PbSiCl6 (space group P312), +2.25% shear strain between [11-20] and [0001] by PBE+D3(BJ) → CBM effective mass 1.32 m₀